Calculated properties

Calculations on scheelite-type MoSrO4 (I4_1/a, tetragonal) (biaxial ε∥ = +1.5%, (001) plane) with r2SCAN yield a lowest Γ-point phonon frequency excluding acoustic modes (imaginary reported as negative) of 101.3 cm⁻¹, a mean clamped-ion dielectric constant of 3.423, a n_avg (long-wavelength limit, mean over directions) of 1.850 and a double refraction (ne − no) of -0.002. Experimentally, unstrained MoSrO4 (I41/a) has a refractive index of 1.91 (at 589 nm).
With HSE06, we obtain for monoclinic GaIn3P2Sb2 (C2/m, monoclinic) a lowest Γ-point phonon frequency excluding acoustic modes (imaginary reported as negative) of -66.65 cm⁻¹.
Calculations on hexagonal VB2 (+3% [0001]/[1-100] shear strain) with LDA yield a lowest Γ-point phonon frequency excluding acoustic modes (imaginary reported as negative) of 466.7 cm⁻¹.
With PET-OMat-S (machine-learned potential), we obtain for Ta5Ru (Cmmm) (+3% uniaxial strain along [100]) a lowest Γ-point phonon frequency excluding acoustic modes (imaginary reported as negative) of 98.55 cm⁻¹.
Calculations on rhombohedral MoV6 (R-3, rhombohedral) with r2SCAN yield a lowest Γ-point phonon frequency excluding acoustic modes (imaginary reported as negative) of 154.2 cm⁻¹.
With PBEsol, we obtain for rhombohedral Zr2Pt2GeSn (R3m, rhombohedral) a lowest Γ-point phonon frequency excluding acoustic modes (imaginary reported as negative) of 81.06 cm⁻¹, a mean clamped-ion dielectric constant of 17.27 and a n_avg (long-wavelength limit, mean over directions) of 4.156.
Calculations on IrSe2 (P42/mnm) with PET-MAD-S 1.6 (machine-learned potential) yield a lowest Γ-point phonon frequency excluding acoustic modes (imaginary reported as negative) of -74.04 cm⁻¹.
Calculations on orthorhombic La2Zn (Cmcm, orthorhombic) with PBEsol yield a lowest Γ-point phonon frequency excluding acoustic modes (imaginary reported as negative) of 15.20 cm⁻¹.
With LDA, we obtain for rhombohedral PtN2O2 (R-3m, rhombohedral) (P = 2 GPa) a lowest Γ-point phonon frequency excluding acoustic modes (imaginary reported as negative) of 87.54 cm⁻¹.
With HSE06, we obtain for cubic W4ZrSc (F-43m, cubic) (biaxial ε∥ = -0.75%, (111) plane) a lowest Γ-point phonon frequency excluding acoustic modes (imaginary reported as negative) of 140.1 cm⁻¹.
Calculations on monoclinic NbTaAs4 (Cm, monoclinic) ([001] axis strained uniaxially by +1.5%) with r2SCAN yield a lowest Γ-point phonon frequency excluding acoustic modes (imaginary reported as negative) of 129.4 cm⁻¹.
With PBEsol, we obtain for monoclinic Zn6S5Te (Cm, monoclinic) ([010] axis strained uniaxially by +2%) a lowest Γ-point phonon frequency excluding acoustic modes (imaginary reported as negative) of 46.18 cm⁻¹.
Calculations on monoclinic Sn2Zn2As3Sb (C2, monoclinic) with PBEsol yield a lowest Γ-point phonon frequency excluding acoustic modes (imaginary reported as negative) of 53.71 cm⁻¹.
Calculations on alpha-GaN ([1-100] axis strained uniaxially by -1.2%) with PBEsol yield a lowest Γ-point phonon frequency excluding acoustic modes (imaginary reported as negative) of 135.7 cm⁻¹, a directionally averaged lattice thermal conductivity κL at 300 K of 226.4 W/(m K), a κph(300 K) perpendicular to the c axis of 228.0 W/(m K), a lattice thermal conductivity parallel to c (300 K) of 223.3 W/(m K) and an average lattice thermal conductivity of the isotopically pure crystal at 300 K of 306.5 W/(m K). In the lab, GaN (P63mc) shows a thermal conductivity of 2 W/(cm K) (single crystal, 1e+18 carriers per cm³, in the basal plane, 298 K, n-type, laser flash) and a thermal conductivity of 2 W/(cm K) (single crystal, 1e+18 carriers per cm³, along c, 298 K, n-type, laser flash). In the lab, unstrained GaN (wurtzite, P63mc) shows a thermal conductivity of 2.3 W/(cm K).
With PET-OMAD-S (machine-learned potential), we obtain for tetragonal Fe2LaGe2 (I4/mmm, tetragonal) a lowest Γ-point phonon frequency excluding acoustic modes (imaginary reported as negative) of 99.66 cm⁻¹.
Calculations on rhombohedral MoLa6O12 (R-3, rhombohedral) ((10-10)-plane biaxial strain: +1.5%, cell clamped out of plane) with PBEsol yield a lowest Γ-point phonon frequency excluding acoustic modes (imaginary reported as negative) of 77.53 cm⁻¹, a mean clamped-ion dielectric constant of 4.987 and a n_avg (long-wavelength limit, mean over directions) of 2.233.
With PET-OMat-S (machine-learned potential), we obtain for LiOsF6 (R-3) a lowest Γ-point phonon frequency excluding acoustic modes (imaginary reported as negative) of 71.28 cm⁻¹.
Calculations on rhombohedral AuCs2I (R3m, rhombohedral) with PBEsol yield a lowest Γ-point phonon frequency excluding acoustic modes (imaginary reported as negative) of 38.51 cm⁻¹.
With SG4, we obtain for cubic InScLuMg (F-43m, cubic) a lowest Γ-point phonon frequency excluding acoustic modes (imaginary reported as negative) of 123.5 cm⁻¹.
With PBEsol, we obtain for tetragonal InRhIrTi (I-4m2, tetragonal) (biaxial ε∥ = +1%, (001) plane) a lowest Γ-point phonon frequency excluding acoustic modes (imaginary reported as negative) of 136.8 cm⁻¹.
With PBEsol, we obtain for tetragonal Sr2OTe (P4/nmm, tetragonal) a lowest Γ-point phonon frequency excluding acoustic modes (imaginary reported as negative) of 48.47 cm⁻¹.
Calculations on trigonal Ba2TeH2 (P-3m1, trigonal) (P = 8 GPa) with PBEsol yield a lowest Γ-point phonon frequency excluding acoustic modes (imaginary reported as negative) of 82.14 cm⁻¹, a mean clamped-ion dielectric constant of 6.297 and a n_avg (long-wavelength limit, mean over directions) of 2.509.
Calculations on rhombohedral CoLaH6 (R-3m, rhombohedral) ((0001)-plane biaxial strain: -1.5%, cell clamped out of plane) with r2SCAN yield a lowest Γ-point phonon frequency excluding acoustic modes (imaginary reported as negative) of 109.6 cm⁻¹, a mean clamped-ion dielectric constant of 6.602, a n_avg (long-wavelength limit, mean over directions) of 2.569 and a double refraction (ne − no) of 0.048.
Calculations on LaRh2P2 (I4/mmm) with HSEsol yield a lowest Γ-point phonon frequency excluding acoustic modes (imaginary reported as negative) of 105.6 cm⁻¹.